Simulation summary

Compound	Symmetry	System	Functional	Result
niobium manganese selenide (Nb<sub>3</sub>MnSe<sub>6</sub>)	P6<sub>3</sub>22	-	PBEsol+DMFT	maximum PM-phase persistent d-shell moment 3.989 μB; max. instantaneous d moment 4.086 μB
GeN<sub>4</sub>Sn<sub>2</sub>	Imma	-	r2SCAN	hole effective mass m<sub>h</sub>* harmonically averaged over directions 0.848 mₑ; Hill shear modulus 116.0 GPa; polycrystalline Young's modulus (Hill) 291.4 GPa; isotropic Poisson ratio (VRH) 0.256; H<sub>V</sub> (empirical estimate) 17.51 GPa; polycrystalline longitudinal sound velocity 7.034 km/s
titanium nickel indium antimonide (Ti<sub>2</sub>Ni<sub>2</sub>InSb)	I-42d	-	HSE06	calculated bandgap 0.60 eV
CaNiO3	R-3c	(11-20) surface, 5.3 Å film	PBEsol	surface energy 0.83 J/m^2